Computed values

We ran PBEsol on Zr10Ta2AsN11 (P1, triclinic) and found that its electronic DOS in a window of about ±0.4 eV centered on the Fermi energy is 0.331 states/eV per atom.

When Ca4Al2N (I41/amd) is calculated with r2SCAN, the electronic DOS in a window of about ±0.4 eV centered on the Fermi energy is 0.337 states/eV per atom.

We ran PBEsol on neutral Cu on the In site in Pd2CuIn (I4/mmm, tetragonal) (32-atom simulation cell) and found that its electronic DOS in a window of about ±0.4 eV centered on the Fermi energy is 0.283 states/eV per atom.

When a Pd atom occupying an Au lattice site in NaAuGe (Imm2, orthorhombic) (1/8 substitution) is calculated with r2SCAN+SOC, the electronic DOS in a window of about ±0.4 eV centered on the Fermi energy is 0.305 states/eV per atom.

We ran HSE06 on Pb substituting for Zr in Hf2ZrNbN4 (P-6m2) (1 in 4) and found that its electronic DOS in a window of about ±0.4 eV centered on the Fermi energy is 0.242 states/eV per atom.

We ran optB86b-vdW on C15 Laves phase BaPt2 and found that its electronic DOS in a window of about ±0.4 eV centered on the Fermi energy is 0.483 states/eV per atom.

When Sr2Pt3AuSi4 (P-4m2, tetragonal) is calculated with OFR2, the electronic DOS in a window of about ±0.4 eV centered on the Fermi energy is 0.426 states/eV per atom.

When a Ti atom occupying a W lattice site in ordered W0.5Mo2.5Al (P-4m2, tetragonal) (1/4 substitution) is calculated with HSEsol, the electronic DOS in a window of about ±0.4 eV centered on the Fermi energy is 0.314 states/eV per atom.